Calculated properties

EV93 predicts that triclinic C6H5BrN2 (space group P-1) (external pressure of 4 GPa) (remark: doubtful) has a harmonic mean of the directional hole effective masses of 6.136 m0. DFT (r2SCAN) predicts that monoclinic Ag7Pb3 (space group C2/m) has a mean bond length between the Pb site and its 12 nearest neighbours of 3.108 Å. hybrid DFT (HSE06) gives BaCaCdSb2 (space group Cmc21) (+3% uniaxial strain along [100], other dimensions held) a theoretical band-gap energy of 0.60 eV. PET-OMat-S (machine-learned potential) gives CrFe5Al2 (space group I4/mmm) (-2.4% uniaxial strain along [001]) a strain energy of 3.880 meV/atom and an applied uniaxial stress (σ > 0 for tension) of -4.720 GPa. PET-OMAD-S (machine-learned potential) gives tetragonal Ta5AgIn4 (space group P4/mmm) (external pressure of 8 GPa) an average volume per atom of 17.6 A^3/atom. HSEsol predicts that laitakarite (Bi4Se3) (+2.4% strain along [0001], no Poisson relaxation) has a theoretical band-gap energy of 0.00 eV. DFT-PBEsol predicts that hexagonal diamond Si (space group P6_3/mmc) (remark: doubtful: the gap is so narrow that the bands may be inverted) has a harmonic mean of the directional hole effective masses of 0.263 m0. In experiments on Si (Fd-3m), the hole mass is 0.49 m_e (300 K). SevenNet-l3i5 (machine-learned potential) gives Ca2ScNbO6 (space group Fm-3m) a formation energy from the elements of -2.95 eV atom⁻¹.